monoclinic Li2ZrF6 [No. 14] by r²SCAN → total magnetic moment per atom 0.00 μ_B/atom
K2NaBAs2 [No. 71] by r²SCAN+rVV10 → total magnetic moment per atom 0.00 μ_B/atom
ZrCuSi2 [No. 129] by r²SCAN+rVV10 → total magnetic moment per atom 0.00 μ_B/atom
ZnBeCl4 [No. 82] by r²SCAN → total magnetic moment per atom 0.00 μ_B/atom
PbO [No. 194] by r²SCAN → total magnetic moment per atom 0.00 μ_B/atom
SrGeSeS [Pmc21] by r²SCAN+rVV10 → total magnetic moment per atom 0.00 μ_B/atom
NaLaTa2O7 [No. 119] by r²SCAN → total magnetic moment per atom 0.00 μ_B/atom
Cu2ZrBr6 [P-3] by r²SCAN+rVV10 → total magnetic moment per atom 0.00 μ_B/atom
RbNbWO6 [No. 3] by r²SCAN → total magnetic moment per atom 0.00 μ_B/atom
Ca3ErGa2 [No. 26] by r²SCAN (remark: 4f moments left out) → total magnetic moment per atom 0.00 μ_B/atom
Pt3CdIn5 [P3m1] by r²SCAN → total magnetic moment per atom 0.00 μ_B/atom
BaAuGaH4 [No. 186] by r²SCAN → total magnetic moment per atom 0.00 μ_B/atom